DFT results

YAlSe3 (Pm)
functional: r2SCAN+rVV10
electron effective mass m_n* (density of states): 0.69 m_0
electron effective density of states (Nc) at 300 K: 1.4e+19 per cm³
energy separation to the next conduction band: 0.89 eV
effective mass of holes: 0.95 m_0
hole density-of-states effective mass: 2.8 m_0
300 K effective density of valence-band states N_V: 1.2e+20 per cm³

Rb2CuBr2Cl4 (I4/mmm)
functional: r2SCAN+rVV10
electron effective mass m_n* (density of states): 1.4 m_0
electron effective density of states (Nc) at 300 K: 4.3e+19 per cm³
energy offset of the next same-spin conduction band: 0.04 eV
effective mass of holes: 1.6 m_0
hole density-of-states effective mass: 4.6 m_0
300 K effective density of valence-band states N_V: 2.5e+20 per cm³

MgSnN2 (I-42d)
functional: r2SCAN
electron effective mass m_n* (density of states): 0.17 m_0
electron effective density of states (Nc) at 300 K: 1.8e+18 per cm³
energy separation to the next conduction band: 2.06 eV
effective mass of holes: 1.4 m_0
hole density-of-states effective mass: 4.4 m_0
300 K effective density of valence-band states N_V: 2.3e+20 per cm³

IrSrTeO6 (P-31c, No. 163)
functional: r2SCAN
electron effective mass m_n* (density of states): 12 m_0
electron effective density of states (Nc) at 300 K: 1e+21 per cm³
energy offset of the next same-spin conduction band: 1.90 eV
effective mass of holes: 5.0 m_0
hole density-of-states effective mass: 6.4 m_0
300 K effective density of valence-band states N_V: 4.1e+20 per cm³

LiSrPdF6 (C2)
functional: r2SCAN
electron effective mass m_n* (density of states): 7.7 m_0
electron effective density of states (Nc) at 300 K: 5.3e+20 per cm³
energy offset of the next same-spin conduction band: 4.72 eV
opposite-spin CB edge relative to the overall CB minimum: 0.54 eV
effective mass of holes: 25 m_0
hole density-of-states effective mass: 17 m_0

Ac3NpP2N8 (P-3m1)
functional: r2SCAN
electron effective mass m_n* (density of states): 7.5 m_0
electron effective density of states (Nc) at 300 K: 5.2e+20 per cm³
energy offset of the next same-spin conduction band: 0.11 eV
effective mass of holes: 0.81 m_0
hole density-of-states effective mass: 1.3 m_0
300 K effective density of valence-band states N_V: 3.8e+19 per cm³

TaSb3O8 (Pc)
functional: r2SCAN
electron effective mass m_n* (density of states): 0.63 m_0
electron effective density of states (Nc) at 300 K: 1.3e+19 per cm³
energy separation to the next conduction band: 0.47 eV
effective mass of holes: 3.9 m_0
hole density-of-states effective mass: 6.1 m_0
300 K effective density of valence-band states N_V: 3.7e+20 per cm³

Na2ScGaBr6 (sodium scandium gallium bromide) (R3, No. 146)
functional: r2SCAN+rVV10
electron effective mass m_n* (density of states): 5.3 m_0
electron effective density of states (Nc) at 300 K: 3e+20 per cm³
energy separation to the next conduction band: 0.05 eV
effective mass of holes: 2.7 m_0
hole density-of-states effective mass: 4.1 m_0
300 K effective density of valence-band states N_V: 2.1e+20 per cm³

PuTl2O2F4 (C2/m, No. 12)
functional: r2SCAN
electron effective mass m_n* (density of states): 18 m_0
electron effective density of states (Nc) at 300 K: 2e+21 per cm³
energy offset of the next same-spin conduction band: 0.26 eV
opposite-spin CB edge relative to the overall CB minimum: 0.35 eV
hole density-of-states effective mass: 20 m_0
300 K effective density of valence-band states N_V: 2.2e+21 per cm³

Rb2U3NbO12 (rubidium uranium niobium oxide) (C2/m, No. 12)
functional: r2SCAN+U
electron effective mass m_n* (density of states): 21 m_0
electron effective density of states (Nc) at 300 K: 2.5e+21 per cm³
energy offset of the next same-spin conduction band: 0.00 eV
hole density-of-states effective mass: 21 m_0
300 K effective density of valence-band states N_V: 2.4e+21 per cm³
VB1–VB2 splitting in the spin channel of the VBM: 0.98 eV

C13H10O4 (P-1, No. 2)
functional: r2SCAN+rVV10
electron effective mass m_n* (density of states): 4.7 m_0
electron effective density of states (Nc) at 300 K: 2.6e+20 per cm³
energy separation to the next conduction band: 0.04 eV
effective mass of holes: 2.4 m_0
hole density-of-states effective mass: 4.4 m_0
300 K effective density of valence-band states N_V: 2.3e+20 per cm³

MgCu2SiS4 (I-42m, No. 121)
functional: r2SCAN
electron effective mass m_n* (density of states): 0.29 m_0
electron effective density of states (Nc) at 300 K: 3.9e+18 per cm³
energy separation to the next conduction band: 0.17 eV
effective mass of holes: 1.3 m_0
hole density-of-states effective mass: 2.1 m_0
300 K effective density of valence-band states N_V: 7.8e+19 per cm³

Ag2PdF7 (silver palladium fluoride) (C2/c, No. 15)
functional: r2SCAN
electron effective mass m_n* (density of states): 7.3 m_0
electron effective density of states (Nc) at 300 K: 5e+20 per cm³
energy offset of the next same-spin conduction band: 0.00 eV
opposite-spin CB edge relative to the overall CB minimum: 0.85 eV
effective mass of holes: 7.7 m_0
hole density-of-states effective mass: 5.9 m_0

BaLaPuO6 (barium lanthanum plutonium oxide) (P-31c, No. 163)
functional: r2SCAN
electron effective mass m_n* (density of states): 11 m_0
electron effective density of states (Nc) at 300 K: 8.8e+20 per cm³
energy offset of the next same-spin conduction band: 0.00 eV
opposite-spin CB edge relative to the overall CB minimum: 0.15 eV
effective mass of holes: 4.9 m_0
hole density-of-states effective mass: 6.5 m_0

Na2BiSnBr8 (sodium bismuth tin bromide) (P2/m, No. 10)
functional: r2SCAN+rVV10
electron effective mass m_n* (density of states): 5.4 m_0
electron effective density of states (Nc) at 300 K: 3.2e+20 per cm³
energy offset of the next same-spin conduction band: 1.51 eV
effective mass of holes: 2.8 m_0
hole density-of-states effective mass: 4.6 m_0
300 K effective density of valence-band states N_V: 2.5e+20 per cm³

ZnFeRhO4 (Imma)
functional: r2SCAN+U
electron effective mass m_n* (density of states): 6.7 m_0
electron effective density of states (Nc) at 300 K: 4.3e+20 per cm³
energy offset of the next same-spin conduction band: 0.17 eV
effective mass of holes: 2.7 m_0
hole density-of-states effective mass: 2.5 m_0
300 K effective density of valence-band states N_V: 1e+20 per cm³